Calculated properties

15R-SiC in R3m; PBE; electron effective mass m* 0.35 m₀ [experiment: electron mass = 1 m_e (15R)]